Calculated properties

am-InGaZnO<sub>4</sub>, In atom (bonded to 6 O; 3.39 Å from the defect) at interstitial H (charge -1; as H on metal; nearest metals Ga at 1.7 Å, Zn at 1.8 Å, Ga at 2.9 Å, Zn at 2.9 Å and Ga at 3.2 Å) | r2SCAN meta-GGA (remark: such values missed their lab check, which had only other elements; a learned potential made the glass; usually not the lowest form at this charge) | indium-115 quadrupolar coupling C_Q 149 MHz | η<sub>Q</sub> 0.49
amorphous In-Ga-Zn oxide (In:Ga:Zn = 5:1:3), In atom (bonded to 6 O; 3.18 Å from the defect) at an O vacancy (charge 0; the missing O was bonded to 2 In and 1 Zn; nearest metals In at 1.4 Å, In at 2.1 Å, Zn at 2.2 Å, In at 3.2 Å and Zn at 3.3 Å) | r2SCAN meta-GGA (remark: such values missed their lab check, which had only other elements; a learned potential made the glass) | indium-115 quadrupolar coupling C_Q -87 MHz | η<sub>Q</sub> 0.78